DFT results

| Formula | Space group | Case | Theory | Energy relative to the unstrained structure [meV per atom] | Uniaxial stress (tension positive) [GPa] |
|---|---|---|---|---|---|
| InGa2N3 | P63mc | +3% strain along [11-20], no Poisson relaxation | GFN1-xTB (tight binding) | 5.636 | 4.130 |